First-principles data

compound, system, method, remark, net Bader charge on the adsorbate [e], work function change on adsorption [eV], highest harmonic wavenumber of the adsorbate [cm-1]
CH₃CHI on Mo(110) with 8.9 preadsorbed Cl atoms per nm², surface cell area 1.12 nm², rev-vdW-DF2, "the layer rearranges into a higher form than its reference, and a lower one may exist", -0.41, 0.13, 3039